crystal	space group	system	method	remark	result
Na$_2$LiRhH$_6$(110)	Fm$\bar{3}$m, #225	5.1 Å thick film	HSE06	-	calculated band gap 4.3 eV
Au2Cu3InSn6	P-3m1	neutral Sn vacancy (site 2 of 3), 36-atom cell	r²SCAN	-	mean outward shift of the defect site's first shell of neighbours 0.048 Å; largest shift of a host atom 0.186 Å
TiV$_3$C$_2$P$_2$(11$\bar{2}$0)	P3m1, #156	4.6 Å thick film	HSE06	doubtful: it includes the strain energy of another functional's geometry	surface energy 2.7 J/m2
LiSrZnF$_6$	P312, #149	neutral Li$_\text{i}$ center, 27-atom host supercell	r²SCAN	-	largest shift of a host atom 0.275 Å
In$_2$Ga$_2$Al$_3$As$_7$	Cm, #8	neutral V$_\text{As}$ center (site 2 of 7), 56-atom host supercell	LDA	doubtful	net spin moment of the cell 0.422 μB; largest spin moment on one atom 0.042 μB
LaAuS$_2$	R$\bar{3}$m, #166	-	HSE06	-	calculated band gap 3.2 eV
Bi$_2$InS$_4$Cl	C2/m, #12	-	r²SCAN	-	shortest distance between two atoms 2.583 Å
BaFeO6I	P312	-	r²SCAN	not the ground state	net moment 0.6 μB/atom
TbTlSe2	R-3m	-	PBEsol	doubtful	density of states within about 0.2 eV of the Fermi level 1.496 states/eV per atom
Sr$_2$Zn$_2$Sb$_2$O	P6$_3$/mmc, #194	neutral V$_\text{O}$ center, 42-site supercell, all Δμ = 0 relative to the elemental phases	PBEsol	-	defect formation energy 3.7 eV
In4PAs3	Pmn21	(100) surface, 6.4 Å film	r²SCAN	-	electron affinity 4.4 eV
HfNbSn$_2$S$_8$	Pm, #6	two-dimensional structure, 2 ML	rVV10	-	calculated band gap 0.0 eV
La$_8$AsTe$_4$S$_3$	R$\bar{3}$m, #166	neutral V$_\text{La}$ center (next to 1 As, 2 S and 3 Te), 32-site supercell, all Δμ = 0 relative to the elemental phases	r2SCAN+SOC	doubtful: it includes the strain energy of another functional's geometry	defect formation energy 2.6 eV
La$_2$OS$_2$	Ibam, #72	N$_\text{O}$ center, 1/6 substitution	PBEsol	-	net spin moment of the cell 0.998 μB; largest spin moment on one atom 0.395 μB
wurtzite magnesium selenide	P6$_3$mc, #186	Sb$_\text{Mg}$ center, 1/24 substitution	r²SCAN	-	net spin moment of the cell 1 μB; largest spin moment on one atom 0.400 μB
Ta$_2$NbNi$_3$Al$_6$	Cm, #8	-	optB88-vdW	-	density of states within about 0.4 eV of the Fermi level 0.642 states/eV per atom